Simulation summary

regular-density glassy SiO2 (structure created by bond switching), one H2 molecule, guest stationary in the most stable position of one cell, its centre 3.06 Å from the nearest atom of the empty glass, nearest guest–host pair H–O at 2.77 Å; r²SCAN+rVV10 (remark: the glass is a bond-switching model); Bader charge of the molecule: 0.00 e; bond length in the molecule: 0.746 Å; largest displacement of an atom of the glass: 0.03 Å; strain energy of the glass: 0.00 eV